Computed values

## orthorhombic AuSn₄(010) deposited on cubic BaZrO₃(100)
r²SCAN+rVV10 results
remark: this method failed a lab check: work of separation
work of separation: 0.668 J/m²

## loellingite FeAs₂(001) deposited on tetragonal CsAgO(101), fit 2
r²SCAN+rVV10 results
work of separation: 1.02 J/m²
shortest distance across: 1.72 Å
interface dipole: 2.89 eV

## hexagonal Ti(0001) deposited on orthorhombic ScAlO₃(110)
r²SCAN+rVV10 results
remark: this method failed a lab check: work of separation
work of separation: 2.94 J/m²

## orthorhombic PtGe₂(010) deposited on hexagonal Si₃N₄(101̄0)
r²SCAN+rVV10 results
remark: this method failed a lab check: work of separation
work of separation: 1.80 J/m²

## P4/nmm LaOF(001) on F-43m GaSb(100)
r²SCAN+rVV10 results
work of separation: 0.675 J/m²
shortest distance across: 2.07 Å
interface dipole: -1.56 eV

## orthorhombic SiS₂(100) deposited on cubic InSb(111)A
r²SCAN+rVV10 results
work of separation: 0.150 J/m²
shortest distance across: 3.20 Å
interface dipole: -0.179 eV

## cubic ScPd₃(110) deposited on bixbyite Gd₂O₃(110)
r²SCAN+rVV10 results
remark: this method failed a lab check: work of separation
work of separation: 2.34 J/m²

## rhombohedral PtTe(0001) deposited on cubic CoAl(111), fit 3
r²SCAN+rVV10 results
work of separation: 2.06 J/m²
shortest distance across: 2.35 Å
contact potential: 0.294 eV

## rhombohedral NaErS₂(0001)/tetragonal CuInS₂(101) junction
r²SCAN+rVV10 with HSE06 band edges results
remark: 4f levels left out
valence offset (film less substrate): 1.17 eV
conduction offset (film less substrate): 3.12 eV

## Pa-3 PtP2(100) on P-4m2 InGaAs2(100) [zincblende (110)], fit 4
r²SCAN+rVV10 results
work of separation: 1.44 J/m²
shortest distance across: 2.33 Å
interface dipole: 0.491 eV

## P63/mmc Pt2B(0001) on Pbca ZnSb(010)
r²SCAN+rVV10 results
shortest distance across: 2.50 Å
interface dipole: 0.843 eV

## Nd2 Sc1 Si2(100) surface [P4/mbm]
r2SCAN results
work function: 3.36 eV

## orthorhombic Na₂PtO₂(001) deposited on cubic InSb(110)
r²SCAN+rVV10 results
work of separation: 0.516 J/m²
shortest distance across: 2.36 Å
interface dipole: -2.04 eV

## orthorhombic NiSi(011) deposited on trigonal CaZn₂As₂(101̄1)
r²SCAN+rVV10 with HSE06 band edges results
remark: this method failed a lab check: a barrier's change between two metals on one substrate
electron barrier: 0.897 eV
hole barrier: 0.317 eV

## cubic scandium fluoride
DD-RSH-CAM results
calculated band gap: 14.10 eV

## monoclinic YTaO₄(001)/tetragonal Ca₃BN₃(110) junction
r²SCAN+rVV10 with HSE06 band edges results
valence offset (film less substrate): -3.80 eV
conduction offset (film less substrate): 0.538 eV